Simulation summary

Si₀.₅Ge₀.₅(100) 2×1 with a single F bonded to each dimer atom, etch step (*Ge)SiF3 + F(g) → *Ge• + SiF4(g) (F• breaking the last Si-Ge back bond, from the Si side; once the site has reacted with 2 F2), Si site with initial d(Si–F) = 1.56, 1.59, 1.59 Å and d(Si–Ge) = 2.36 Å, 1.22 nm² supercell
functional: RPBE//r²SCAN+rVV10
remark: r2SCAN+rVV10 missed its lab check on barriers; its electronic state is in doubt; no saddle was found; one random arrangement of the alloy; semilocal DFT tends to lower or remove radicals' barriers
effective barrier including desorption, defined as the largest rise from any state to a later state: 0.00 eV

gas-phase reaction Co(MeCp)2 → Co(MeCp) + MeCp
functional: a collision-limit estimate on PBE0-D3(BJ)
remark: not checked against measurements; a ground state's spin is unsure
maximum possible log10 k∞ at 200 °C, k∞ in s⁻¹: -17.4
maximum possible log10 k∞ at 300 °C, k∞ in s⁻¹: -10.8
maximum possible log10 k∞ at 400 °C, k∞ in s⁻¹: -6.1

dissociation of gaseous Ru(CO)₄(PF₃) into Ru(CO)₃(PF₃) and CO
functional: r²SCAN-D4//ωB97X-D3(BJ)
remark: not checked against measurements
BDE at 0 K: 1.63 eV

WS₂ (2H polytype, P63/mmc) containing 5.7×10²⁰ As atoms per cm³ on 1.56% of its S lattice sites, bulk layered host at its undoped r2SCAN+rVV10 lattice constants, regularly spaced neutral dopants, without spin-orbit effects
functional: HSE06 on r²SCAN+rVV10 geometries
remark: not checked against measurements
depth of EF below the valence-band edge for rigid undoped-host bands with the same hole count: 0.382 eV
DOS at the Fermi level in the rigid-band approximation (undoped host, same hole density): 2.5e+21 per eV per cm³

SiHOC(CH3)(CHC(CH3)(O)) adsorbed on Ir(211)
functional: r²SCAN+rVV10//rev-vdW-DF2
remark: the same calculation in rev-vdW-DF2 missed its lab check
formation energy relative to CH₄(g), H₂O(g), SiH₄(g) and H₂(g): 0.98 eV

La,Gd-codoped polar orthorhombic (Pca2_1) Hf₀.₅Zr₀.₅O₂ with La on 3.12% and Gd on 3.12% of the cation sites and compensating vacancies on 1.56% of the O sites, σ = 0, single SQS configuration, Hf₁₅Zr₁₅LaGdO₆₃
functional: HSE06
average clamped static dielectric constant: 23.4
static dielectric constant for E ∥ a (long axis), clamped cell: 20.4
clamped static relative permittivity along b: 24.5
εcc(0) at fixed strain, c being the polar axis: 25.2

InGaZnO₄ (amorphous), Zn atom (bonded to 4 O; 2.71 Å from the defect) at an O vacancy holding two H (charge +2; as one H on metal and a hydroxyl; the missing O was bonded to 2 In, 1 Ga and 1 Zn; nearest metals In at 2.0 Å, Zn at 2.1 Å, Ga at 2.3 Å, In at 2.8 Å and Zn at 3.2 Å)
functional: HSE06 on r²SCAN geometries
remark: such values missed their lab check; a learned potential made the glass
nuclear quadrupole coupling constant C_Q of ⁶⁷Zn: -22.7 MHz

surface Si vacancy on Si-terminated TiSi₂(111) (C54 structure), ideal cut, with a the shortest axis and c the longest
functional: PBEsol
remark: the same calculation in r2SCAN missed its lab check on pure metals' adatoms; another, rearranged cut of this plane is lower; the path runs obliquely to this direction
diffusion barrier Em along [1̄10]: 1.31 eV
E_f + Em, diffusion ∥ [1̄10], stoichiometric, 300 °C: 1.86 eV
energy barrier to migration at right angles to [1̄10]: 1.31 eV
effective diffusion barrier across [1̄10], formation energy plus migration barrier, stoichiometric crystal at 300 °C: 1.86 eV

(Ca, Nb)-codoped t-ZrO₂ (P42/nmc) with dopants on 3.12% and 6.25% of cation sites, respectively, σ = 0, single SQS configuration, Zr₂₉Nb₂CaO₆₄
functional: r²SCAN+rVV10
Z*(Nb), mean: 6.12 e
Z*(Zr), mean: 5.47 e
Z*(Ca), mean: 2.52 e
Z*(O), mean: -2.71 e

Nb(110) bearing 0.8 terrace F per nm², etch step *NbOF + *F → NbOF2(g) (the Nb is an adatom, and takes F from the terrace), surface unit cell of 1.23 nm²
functional: r²SCAN+rVV10
remark: not checked against measurements; a higher saddle may lie on the way; the open-shell product is less sure
effective barrier including desorption, defined as the largest rise from any state to a later state: 5.00 eV

gas-phase reaction Zn(C2H5)(dmap) → ZnH(C2H5) + CH3N(CH3)CH2C(CH3)O, dmap: 1-dimethylamino-2-propoxide
functional: ωB97M(2)//PBE0-D3(BJ)
remark: not checked against measurements
molar reaction enthalpy at 298 K: 155.5 kJ mol⁻¹

HfZrO4 in P-1, H on O's site, an ordered alloy, on the 2i site with 1 Hf + 2 Zr + 1 O neighbours at a mean 2.20 Å
functional: r²SCAN with HSE06 band edges
remark: the carriers may be the host's own; a further charge may be stable; this method missed its lab check
highest stable defect charge state: 1 e
lowest stable charge state: -1 e